At the PET-MAD-S 1.6 (machine-learned potential) level, Sr3Zn2P4 (C2/m) shows a volume of 23 Å³/atom.
According to PBEsol, LaIrGa3 (I4mm) (remark: without LO-TO splitting) has a highest zone-center phonon of 234 cm-1.
According to HSE06, VInSbF6 (P3) (-1% isotropic strain within the (0001) plane) has a magnetic moment of 0.3 μB/atom.
At the TPSS level, ZrP2O6F2 (P-3m1) (remark: doubtful) shows an electron effective mass of 1.09 m_e.
According to r2SCAN, ScGe2TaO6 (Amm2) has a hole mass (harmonic mean over directions) of 0.852 m_e.
According to HSE06, PdTeO4 (C2/c) has a calculated band gap of 2.1 eV.
At the PBEsol level, V2In2N (R-3m) shows a formation energy of -0.5 eV/atom.
According to SevenNet-l3i5 (machine-learned potential), Sn3Si2 (Imm2) (+0.5% uniaxial strain along [010]) has a lowest optical phonon at the zone centre (negative if imaginary) of 34.47 cm⁻¹.
According to PET-MAD-S 1.6 (machine-learned potential), Cd3Hg2S4Te (Imm2) (+1.5% isotropic strain within the (100) plane) has an energy relative to the unstrained cell of 3.004 meV/atom and a mean in-plane stress, positive in tension of 1.160 GPa.
According to r2SCAN+rVV10, B4NP2As (Pm) has a hole mass (harmonic mean over directions) of 0.304 m_e.
At the rSCAN level, Hf2TaIn (P4/mmm) shows a density of states within about 0.2 eV of the Fermi level of 0.819 states/eV per atom and a mean Fermi velocity of 3.964 10⁵ m/s.
At the LDA level, kawazulite (Bi2Te2Se) shows a volume of 31 Å³/atom.
According to r2SCAN, TaNbCo4B4 (Cmmm) has a density of 9.654 g/cm³, a mean distance to the nearest neighbour of 2.069 Å, a lattice constant a of 4.751 Å, a lattice constant b of 8.428 Å, a lattice constant c of 4.749 Å and a mean distance from Nb to its 16 nearest neighbours of 2.621 Å.
According to HSE06, Ca2PtAu (Amm2) has a lowest optical phonon at the zone centre (negative if imaginary) of 65.56 cm⁻¹.
At the MS-B86bl level, Mn (manganese) (R-3m) shows a density of states within about 0.2 eV of the Fermi level of 1.293 states/eV per atom and a mean Fermi velocity of 2.946 10⁵ m/s.
According to rVV10, SnBi2Se2Te2 (R3m) (-1.6% isotropic strain within the (0001) plane) has a lattice constant a of 4.313 Å, a lattice constant c of 41.94 Å, a density of 7.003 g/cm³, a mean distance to the nearest neighbour of 2.995 Å, a shortest distance from Bi to its first shell of neighbours of 2.915 Å and a longest distance from Bi to its first shell of neighbours of 3.250 Å.